Simulation summary

According to rev-vdW-DF2, H scission step SiHOC(CH3)(CHC(CH3)(O))* → SiOC(CH3)(CHC(CH3)(O))* + H* on the (111) facet of Cu (remark: not checked against measurements) has an energy change of the surface reaction, each species adsorbed on its own of 0.19 eV.
According to rev-vdW-DF2//r²SCAN+rVV10, the reaction Ru(tmm)(CO)3 → C7H5O3Ru* + H* (by C-H scission; Ru(tmm)(CO)3 = tricarbonyl(trimethylenemethane)ruthenium) at a full inhibitor layer of CF3COOH (bound by CF3COOH → C2O2F3* + ½ H2; 6.3 per nm²), less one molecule per cell, on clean (0001) surface of ruthenium (1.57 nm² surface unit cell) (remark: not checked against measurements; the inhibitors move aside, over an unknown barrier) has an energy change of reaction from isolated reactants to adsorbed products of 0.72 eV.
According to RPBE//rev-vdW-DF2, ring-opening reaction of cyclo[CCCCCH(O)CH]* to adsorbed CCHCH(O)CCC over Mo(110) (remark: not checked against measurements) has an energy change of the surface reaction, each species adsorbed on its own of -0.87 eV.
According to optB88-vdW//r²SCAN+rVV10, the reaction W(CO)6 → W(CO)5* + CO at a full inhibitor layer of (dimethylamino)trimethylsilane (bound by SiMe3(NMe2) + H* → SiC3H9* + C2H7N; 2.8 per nm²) on amorphous SiO2 with 4.1 OH/nm² (1.45 nm² surface unit cell) (remark: not checked against measurements; one patch of a glass that a learned potential made; the slab has a lower form) has an energy change of reaction from isolated reactants to adsorbed products of 1.02 eV and a ΔE, separated reactants → separated products of 1.14 eV.